First-principles data

Q: What does PBE+D4 give for In3GaSe3S (No. 8) (remark: doubtful: it includes the strain energy of another functional's geometry)?
A: The formation energy from the elements is -0.51 eV per atom.

Task: estimate the GGA-PBE result for InAlN2 (No. 8).
Answer: unit-cell parameter a 12.29 Å, cell parameter along the b axis 3.334 Å and unit-cell parameter c 7.984 Å

Task: estimate the HSE03 result for a neutral titanium vacancy (site 2 of 2) in TiSiO4 (No. 3) (36-atom simulation cell) (remark: doubtful).
Answer: computed largest energy gap near the Fermi level 1.938 eV

Task: estimate the GGA-PBE result for CdGePAs (11-20) (No. 160) (thickness t = 8.2 Å).
Answer: computed minimum direct band gap 0.628 eV